Computed values

niobium tantalum carbide NbTaC (P21/m) / r²SCAN+SOC / atomic volume 14.0 Å³/atom